Calculated properties

Q: What does HSE06 hybrid DFT give for Ca3TeO6 [R-3]?
A: The calculated minimum direct energy gap is 5.31 eV and the calculated fundamental gap including spin–orbit effects is 5.02 eV.